Calculated properties

F trapped at a vacancy of Co in CoSi2 in Fm-3m (F next to 2 Si) was studied in RPBE on rescaled r²SCAN geometries (remark: not checked against measurements), where its binding energy of interstitial fluorine to the vacancy excluding ZPE (positive for attraction) equals 1.16 eV and its F–vacancy binding energy (relative to interstitial F, positive for attraction, with r2SCAN ZPE correction) equals 1.16 eV.